Simulation summary

With revTPSS, we obtain for the (100) ordered AlAs₀.₅Sb₀.₅ surface [P-4m2, #115] (14.8 Å film) (remark: doubtful: it includes the strain energy of another functional's geometry) a surface energy of 0.62 J/m2.
Calculations on the (110) surface of rock-salt LiCl [Fm-3m] (9.1 Å film) with RPBE (remark: doubtful: it includes the strain energy of another functional's geometry) yield a surface energy of 0.29 J/m2.